First-principles data

Gd₂Pd₆In in P3̄m1 (uniaxially strained by +1.5% along [0001]) was studied in EV93 (remark: doubtful), where its average DOS within approximately ±0.2 eV of the Fermi level equals 0.373 states/eV per atom.